Task: estimate the PBE result for WCr2MnB4 (Imm2) (without spin polarization).
Answer: ΔEf -0.43 eV/atom

Q: What does PBE give for TiMn2Ge2 (I4/mmm)?
A: The ΔEf is -0.17 eV/atom.

Q: What does r2SCAN give for caesium cadmium triiodide (Pm-3m)?
A: The ΔEf is -1.13 eV/atom.

Task: estimate the r2SCAN+U result for NiZrF6 (Fm-3m).
Answer: highest magnetic moment on any atom 1.77 μ_B, spontaneous magnetization 0.00 T and ferromagnetic stabilization energy relative to the lowest competing magnetic order -2 meV per magnetic atom

Task: estimate the r2SCAN result for trilithium borate (R3m).
Answer: magnetic moment per atom 0.00 μB/atom

Task: estimate the PBE result for Y2FeCo3 (P63/mmc).
Answer: highest magnetic moment on any atom 2.37 μ_B, spontaneous magnetization 0.61 T, absolute spin polarisation at the Fermi level 56 % and ferromagnetic stabilization energy relative to the lowest competing magnetic order 12 meV per magnetic atom

Q: What does HSE06 give for MgBe2N2 (I4/mcm)?
A: The computed direct band gap is 3.96 eV.

Q: What does r2SCAN give for NaRhGeO4 (Pmmn)?
A: The magnetic moment per atom is 0.00 μB/atom.

Q: What does r2SCAN give for ordered Zr0.5Ti0.5Rh (Fm-3m)?
A: The V/N is 16.3 Å3/atom.

Task: estimate the HSE06 result for Ba2Be2O(BO3)2 (P312).
Answer: computed band gap Eg 5.52 eV

Task: estimate the r2SCAN result for Sr2Cu3Au (P6/mmm).
Answer: modulus of rigidity (G) 23.3 GPa and Young's modulus E 61.2 GPa

Q: What does PBE give for barium monofluoride (Fm-3m)?
A: The crystallographic density Dx is 5.46 g/cm³, the cohesive energy (E_coh) is 4.03 eV/atom and the electronic DOS g(EF) is 0.64 per eV per atom.